First-principles data

Formula, Space group, Case, Theory, Remark, Result
the reaction RuCp2* + O* → Ru(cyclo[CCHCHCHCH])(Cp)* + OH* on Ru(0001) precovered with 10.1 O per nm², -, 1.59 nm² cell, harmonic transition-state theory on r²SCAN+rVV10//rev-vdW-DF2, "the same calculation in rev-vdW-DF2 missed its lab check on clean surfaces' barriers; includes a transfer of charge that depends on the cell, and is probably overstated; may be too fast, as any rise to the separated fragments isn't counted", base-10 logarithm of the per-site forward rate constant in s⁻¹ at 200 °C and unit coverages 1.4; base-10 logarithm of the per-site forward rate constant in s⁻¹ at 300 °C and unit coverages 3.2; base-10 logarithm of the per-site forward rate constant in s⁻¹ at 400 °C and unit coverages 4.5
monoclinic ZrO2, P21/c, "Ge on Zr's site, charge +1, spin 1/2, about C1 symmetry, nucleus: Zr with 7 O at 2.02 to 2.29 Å, 2.14 Å from the atom with the most spin", PBEsol on HSE06 geometries, the isotropic part lacks core polarization, axial hyperfine parameter b of ⁹¹Zr (defined by A∥ = a + 2b) 0.05 MHz